Calculated properties

PbSb2O6-type CaSb2O6 (P-31m), (11-22) surface; r2SCAN meta-GGA; surface energy per unit area: 1.16 J m-2
SrPbO3 (P-1), (101) surface; r2SCAN meta-GGA (remark: perhaps lowered by a distortion); surface energy per unit area: 0.71 J m-2